[DFT (r2SCAN)] CaZr2TiN4 (Cmmm): density = 5.76 g/cm³, cohesive energy = 6.48 eV/atom, states at Fermi level = 0.256 per eV per atom
[DFT (r2SCAN)] AgZn2InS4 (Pmn21): density = 4.56 g/cm³, energy above competing phases = 14 meV/atom, cohesive energy = 3.27 eV/atom